Simulation summary

formula; symmetry; case; method; Ce-O bond length (3 nearest O atoms) [Å]; k_stretch(Ce–O) for the 3 nearest O atoms [eV/Å²]; 4th shortest Ce–O interatomic distance [Å]; Ce–O stretching force constant for the 4th nearest O atom [eV/Å²]
wurtzite zinc monoxide; P63mc, #186; Ce at the Zn position, in the q = +2 charge state; DFT (PBEsol); 2.12; 10.3; 2.18; 7.6